Simulation summary

rhodium metal (space group Fm-3m), tensile axis ∥ [110], all other σ_ij = 0
functional: DFT-r2SCAN
σ_true (tension, ε = 1%): 4.08 GPa
σ_true (tension, ε = 2.5%): 9.36 GPa
σ_true (tension, ε = 5%): 15.8 GPa
σ_true (tension, ε = 7.5%): 19.1 GPa
σ_true (tension, ε = 8.8%): 19.7 GPa
σ_true (tension, ε = 10%): 19.8 GPa

SiC (space group P63mc), 4H polytype, in uniaxial strain normal to (10-10), lateral lattice held
functional: DFT-r2SCAN
σ_true (tension, ε = 16.8%): 52.2 GPa
σ_true (tension, ε = 18%): 51.7 GPa
σ_true (tension, ε = 19.5%): 50.4 GPa
σ_true (tension, ε = 21%): 45.0 GPa